Relaxed structures from a DFT study of Cl on C's site next to P on Si's site in SiC (P63mc); 4H polytype, on the C site with 4 Si at 1.88 to 1.90 Å and the Si site with 4 C at 1.89 to 1.90 Å

They can include metastable forms, forms that only their symmetry keeps from distorting, and reference structures, such as a clean host or a free molecule. Many lattices were held, and may come from another functional. Learned potentials proposed many of the starting structures, and made any amorphous part.

A supercell with the defect (79 C, 1 Cl, 1 P and 79 Si atoms), relaxed in r2SCAN:
160
Lattice="-6.1558 10.6622 0 7.6948 -2.6655 -10.0772 -12.3116 -5.3311 0" pbc="T T T"
Si -0.003 -5.322 -10.066
Si -6.183 -0.035 -10.074
Si -3.072 -0.022 -10.06
Si 0.031 -0.035 -10.068
Si -7.734 2.655 -10.072
Si 1.571 2.659 -10.068
Si 0.003 5.341 -10.062
Si 1.598 -2.671 -10.036
Si 4.574 -2.659 -10.041
Si -4.854 2.519 -9.966
Si -1.294 2.514 -9.961
Si -3.077 6.009 -9.815
C -6.153 -5.319 -8.201
C -3.077 -5.333 -8.2
C -7.701 -2.662 -8.205
C -4.616 -2.66 -8.202
C -1.537 -2.663 -8.204
C 1.507 -2.633 -8.152
C 4.656 -2.634 -8.157
C -9.236 -0.001 -8.189
C -6.165 -0.007 -8.19
C -3.075 -0.002 -8.186
C 0.004 0.005 -8.182
C 3.077 0.003 -8.191
C -4.636 2.648 -8.158
C -10.77 2.658 -8.203
C -7.701 2.661 -8.189
C -1.521 2.652 -8.154
C 1.545 2.669 -8.182
C -6.152 5.335 -8.188
C -0.002 5.333 -8.179
C -3.074 5.3 -8.111
Si -4.621 -6.229 -7.583
Si -6.163 -3.546 -7.584
Si -3.07 -3.549 -7.584
Si -0.003 -3.54 -7.551
Si -7.704 -0.896 -7.557
Si -4.62 -0.89 -7.561
Si -1.53 -0.895 -7.556
Si 4.625 -0.878 -7.555
Si -9.242 1.776 -7.559
Si 3.082 1.775 -7.558
Si -7.694 4.443 -7.563
Si 1.539 4.445 -7.551
Si -3.075 7.143 -7.608
Si 1.536 -0.881 -7.539
Si -6.187 1.758 -7.529
Si -3.077 1.763 -7.543
Si 0.027 1.763 -7.527
Si -4.62 4.448 -7.543
Si -1.537 4.446 -7.537
Si 0.003 7.122 -7.548
C -7.698 -6.208 -5.672
C -9.239 -3.552 -5.665
C -6.181 -3.535 -5.705
C -3.053 -3.537 -5.707
C -10.773 -0.888 -5.658
C -7.699 -0.887 -5.664
C -4.619 -0.882 -5.682
C -1.536 -0.885 -5.663
C -12.313 1.773 -5.654
C -9.236 1.774 -5.662
C -6.164 1.774 -5.651
C -3.08 1.779 -5.661
C -10.775 4.412 -5.704
C -7.696 4.439 -5.679
C -4.625 4.445 -5.658
C -1.536 4.441 -5.651
C -6.154 7.108 -5.659
C -3.077 7.125 -5.667
C 1.54 -0.877 -5.648
C 0.001 1.777 -5.647
Si -6.137 -5.317 -5.088
Si -7.702 -2.665 -5.055
Si -4.616 -2.685 -5.089
Si -1.533 -2.666 -5.053
Si -9.258 5.344 -5.091
Si -3.08 5.349 -5.052
Si -1.543 8.008 -5.051
Si -9.227 -5.327 -5.04
Si -10.77 -2.663 -5.034
Si -12.311 0.001 -5.033
Si -9.232 0.001 -5.036
Si -6.154 -0.008 -5.039
Si -3.082 -0.006 -5.042
Si 0.001 -0.001 -5.028
Si -10.776 2.662 -5.05
Si -7.702 2.672 -5.041
Si -4.62 2.671 -5.04
Si -1.541 2.668 -5.031
Si -6.165 5.331 -5.043
Si -4.609 7.999 -5.044
P -10.772 6.221 -3.347
C -7.694 -2.672 -3.159
C -4.616 -2.643 -3.172
C -6.149 -0.009 -3.154
C -3.084 -0.009 -3.156
C -13.846 2.676 -3.152
C -4.618 2.67 -3.162
C -12.33 5.319 -3.165
C -9.214 5.318 -3.169
C -6.166 5.33 -3.15
C -3.08 5.335 -3.157
C -7.698 7.99 -3.157
C -9.226 -5.33 -3.146
C -10.772 -2.666 -3.148
C -12.309 0.001 -3.146
C -9.229 0 -3.147
C -0.004 -0.003 -3.144
C -10.771 2.671 -3.144
C -7.696 2.67 -3.15
C -1.542 2.663 -3.148
C -4.62 7.998 -3.15
Si -10.775 -4.444 -2.52
Si -7.697 -4.438 -2.519
Si -12.313 -1.779 -2.519
Si -9.232 -1.779 -2.518
Si -6.165 -1.783 -2.513
Si -3.067 -1.782 -2.512
Si -13.851 0.89 -2.528
Si -10.768 0.885 -2.517
Si -7.685 0.885 -2.51
Si -4.616 0.895 -2.523
Si -1.546 0.885 -2.507
Si -12.309 3.548 -2.52
Si -9.232 3.546 -2.517
Si -15.391 3.552 -2.523
Si -6.154 3.554 -2.521
Si -3.079 3.557 -2.524
Si -7.692 6.225 -2.52
Si -4.619 6.222 -2.527
Si -6.157 8.882 -2.518
C -6.211 -1.775 -0.65
C -10.783 -4.444 -0.628
C -12.31 -1.776 -0.629
C -9.234 -1.783 -0.626
C -13.851 0.878 -0.633
C -10.764 0.886 -0.626
C -7.675 0.884 -0.621
C -4.614 0.932 -0.65
C -1.548 0.896 -0.621
C -15.394 3.548 -0.626
C -12.32 3.521 -0.616
C -9.223 3.524 -0.618
C -6.153 3.558 -0.624
C -3.075 3.561 -0.631
C -13.869 6.215 -0.616
Cl -10.768 6.21 -0.608
C -7.675 6.22 -0.616
C -4.611 6.222 -0.631
C -9.177 8.893 -0.646
C -6.157 8.879 -0.625
Si -10.776 -2.665 -0.005
Si -12.307 -0.005 -0.008
Si -9.213 -0.001 -0.006
Si -0.02 -0.002 -0.006
Si -4.611 2.673 -0.006
Si -1.54 2.665 -0.008
Si -3.078 5.326 -0.009
Si -4.624 7.995 0.001
